Simulation summary

N substituting for O (site 6 of 9) in rhombohedral Ca<sub>3</sub>SiO<sub>5</sub> (1 in 15) was studied in RPBE (remark: doubtful: it includes the strain energy of another functional's geometry), where its ΔE<sub>sub</sub> equals 5.2 eV.